Computed values

Formula & Symmetry & Case & Functional & Remark & Result \\
\hline
MgAl2O4 spinel & Fd-3m & W on Al's site & DD-RSH-CAM & spin-orbit coupling matters here, and is left out; less sure for a partly filled d or f shell; the host's gap may be too wide & trap level Et − Ev (-1/0) 8.30 eV; trap depth Ec − Et (-1/0) 0.94 eV \\
hexagonal MoTe2 & - & W_i & HSE06 & a lower state may be missing; spin-orbit coupling matters here, and is left out; less sure for a partly filled d or f shell; this method missed its lab check & trap level Et − Ev (0/+1) 0.16 eV; trap depth Ec − Et (0/+1) 1.05 eV \\
HfZrO4 & P21, No. 4 & Re_Zr, atomically ordered alloy & DD-RSH-CAM & spin-orbit coupling matters here, and is left out; less sure for a partly filled d or f shell; a charge may not be stable & trap level Et − Ev (+2/+3) 2.07 eV; trap depth Ec − Et (+2/+3) 4.65 eV; trap level Et − Ev (+1/+2) 2.29 eV; trap depth Ec − Et (+1/+2) 4.43 eV \\
α-MoO3 & Pnma & interstitial Ar & DD-RSH-CAM & a lower state may be missing; the carriers may be the host's own; this method missed its lab check & trap level Et − Ev (0/+2) 2.50 eV; trap depth Ec − Et (0/+2) 2.15 eV \\
interstitial oxygen in amorphous indium gallium oxide (In:Ga = 2:1) & - & site where the defect resides as a peroxide in charge state 0, first O coordinated by In (2.18, 2.23, 2.26 Å), second O by In (2.17, 2.43, 2.56 Å) & HSE06 & a learned potential made the glass; not checked against measurements, and a related check on crystals missed; one site in one model & trap level Et − Ev (-2/0) 1.56 eV \\
wurtzite GaN & - & N_i–Fe_Ga center, most stable geometry for each charge state & r2SCAN & not checked against measurements & trap level Et − Ev (-1/0) 2.30 eV; pressure coefficient of ε(0/-1) − EV -3 meV/GPa; pressure coefficient of EC − ε(0/-1) 38 meV/GPa \\
tetragonal ZrSiO4 & I41/amd, No. 141 & F_O–Al_Si center, most stable geometry for each charge state & HSE06 & not checked against measurements & trap level Et − Ev (-1/0) 6.16 eV; pressure coefficient of ε(0/-1) − EV 33 meV/GPa; pressure coefficient of EC − ε(0/-1) -5 meV/GPa \\
adjacent substitutional cobalt (on the tungsten site) and oxygen (on the selenium site) in free-standing monolayer 2H-WSe2 & - & - & rev-vdW-DF2 & such values missed their lab check & trap level Et − Ev (0/+1) 0.19 eV; trap depth Ec − Et (0/+1) 1.41 eV; (+1/0) transition level referenced to vacuum -5.12 eV; trap level Et − Ev (-1/0) 1.18 eV; trap depth Ec − Et (-1/0) 0.42 eV; (0/-1) transition level referenced to vacuum -4.14 eV \\
cubic InAl3As4 & P-43m, No. 215 & Ta_i, atomically ordered alloy & G₀W₀@r2SCAN + r2SCAN relaxation energies & a lower state may be missing; spin-orbit coupling matters here, and is left out; less sure for a partly filled d or f shell; not converged with the cell's size; not checked against measurements & trap level Et − Ev (-1/0) 2.15 eV \\
cubic Ga3AlP4 & P-43m, No. 215 & Pt_Al, atomically ordered alloy & r2SCAN with HSE06 band edges & spin-orbit coupling matters here, and is left out; less sure for a partly filled d or f shell; a charge may not be stable & trap level Et − Ev (+1/+2) 0.07 eV; trap depth Ec − Et (+1/+2) 2.21 eV; trap level Et − Ev (-3/-2) 2.17 eV; trap depth Ec − Et (-3/-2) 0.11 eV \\
Si2CN4 & Aea2 & interstitial P & G₀W₀@r2SCAN + r2SCAN relaxation energies & a lower state may be missing; an unsure finite-size correction; the carriers may be the host's own; a charge may not be stable; the host's gap may be too narrow; not converged with the cell's size; not checked against measurements & trap level Et − Ev (-3/-2) 5.54 eV \\
MgZnO2 & Pmc21 & Nb on Zn's site, an ordered alloy & HSE06 & less sure for a partly filled d or f shell; the host's gap may be too narrow & trap level Et − Ev (+2/+3) 2.23 eV; trap depth Ec − Et (+2/+3) 1.64 eV; trap level Et − Ev (+1/+2) 3.33 eV; trap depth Ec − Et (+1/+2) 0.54 eV \\
Hf on Mo's site beside O on S's site in free-standing monolayer 2H-MoS2 & - & - & HSE06 & such values missed their lab check & trap level Et − Ev (-2/-1) 1.94 eV; trap depth Ec − Et (-2/-1) 0.28 eV; (-1/-2) transition level referenced to vacuum -4.43 eV \\
monoclinic HfO2 & - & La_Hf–C_O center, O site surrounded by 4 Hf atoms averaging 2.20 Å away, m_tot(q = 0) = 1 μB, m_tot(q = -1) = 0 μB & HSE06 & - & trap level Et − Ev (-1/0) 3.24 eV; trap depth Ec − Et (-1/0) 2.48 eV \\
trigonal YOF & - & Pt_Y & HSE06 & spin-orbit coupling matters here, and is left out; less sure for a partly filled d or f shell; the host's gap may be too narrow & trap level Et − Ev (+1/+2) 1.31 eV; trap depth Ec − Et (+1/+2) 5.33 eV; trap level Et − Ev (0/+1) 1.58 eV; trap depth Ec − Et (0/+1) 5.06 eV; trap level Et − Ev (-1/0) 1.97 eV; trap depth Ec − Et (-1/0) 4.67 eV \\
zinc-blende ZnS & F-43m & Pb on Zn's site, in its lowest form at each charge & r2SCAN & not checked against measurements & trap level Et − Ev (+1/+2) 0.11 eV; pressure coefficient of ε(+2/+1) − EV -4 meV/GPa; pressure coefficient of EC − ε(+2/+1) 63 meV/GPa \\
stibnite Sb2S3 & Pnma & interstitial P & DD-RSH-CAM & a lower state may be missing; an unsure finite-size correction; this method missed its lab check & trap level Et − Ev (+3/+5) 0.66 eV; trap depth Ec − Et (+3/+5) 1.15 eV \\
wurtzite AlN & P63mc, No. 186 & H_i–Zn_Al center, spin magnetic moments of 1 and 0 μB in charge states +1 and 0, respectively & DD-r2SCAN & - & trap level Et − Ev (0/+1) 0.53 eV; trap depth Ec − Et (0/+1) 6.12 eV \\
monoclinic ZrO2 & - & C_i, spin magnetic moments of 0 and 1 μB in charge states +2 and +1, respectively & r2SCAN & one charge is never the lowest (negative U); this method missed its lab check & trap level Et − Ev (+1/+2) 2.84 eV; trap depth Ec − Et (+1/+2) 1.32 eV \\
monoclinic ScAl7N8 & Cm, No. 8 & Ta_i, atomically ordered alloy & r2SCAN with HSE06 band edges & a lower state may be missing; not converged with the cell's size; spin-orbit coupling matters here, and is left out; less sure for a partly filled d or f shell; the host's gap may be too narrow & trap level Et − Ev (0/+1) 3.83 eV; trap depth Ec − Et (0/+1) 1.52 eV; trap level Et − Ev (-1/0) 4.47 eV; trap depth Ec − Et (-1/0) 0.87 eV \\
ZnTe & F-43m & Sr on Zn's site & HSE06 & spin-orbit coupling matters here, and is left out; a charge may not be stable & trap level Et − Ev (0/+2) 0.14 eV; trap depth Ec − Et (0/+2) 2.18 eV \\
monoclinic InGaZnO4 & P2/m, No. 10 & Zn_Ga–N_O center, cation-ordered structure, O site coordinated by 2 Ga + 2 Zn, average distance 1.99 Å, total magnetic moment 2 μB for q = +2 and 1 μB for q = +1, metastable configuration for q = +1 & HSE06 & one charge is never the lowest (negative U) & trap level Et − Ev (+1/+2) 1.88 eV; trap depth Ec − Et (+1/+2) 1.14 eV \\
3C-SiC & - & H_i–v_Si center, most stable geometry for each charge state & r2SCAN & the spin is unsure; not checked against measurements & trap level Et − Ev (-1/0) 1.12 eV; pressure coefficient of ε(0/-1) − EV -5 meV/GPa; pressure coefficient of EC − ε(0/-1) 2 meV/GPa \\
Zn2SnO4 & P4122 & interstitial Au & DD-RSH-CAM & a lower state may be missing; the guest may have taken a host atom's site; spin-orbit coupling matters here, and is left out; less sure for a partly filled d or f shell; the host's gap may be too wide; this method missed its lab check & trap level Et − Ev (+3/+4) 1.60 eV; trap depth Ec − Et (+3/+4) 3.18 eV; trap level Et − Ev (+1/+3) 1.88 eV; trap depth Ec − Et (+1/+3) 2.90 eV \\